## lanthanum stannate (La2Sn2O7) (space group Fd-3m, No. 227)
PBEsol results
maximum ionic displacement upon electron self-trapping: 0.000 Å